Simulation summary

Calculations on Ca₂CoAuN [P4/mmm] with r2SCAN yield an absorptive part of the interband relative permittivity at 3 eV of 7.8 and an absorptive part of the interband relative permittivity at 5 eV of 4.8. Calculations on Y₂Nb₂C₃ [C2/m] with r2SCAN yield a ⟨V_Bader⟩(Y) of 14.6 Å3, a ⟨V_Bader⟩(Nb) of 17.3 Å3 and a ⟨V_Bader⟩(C) of 15.4 Å3.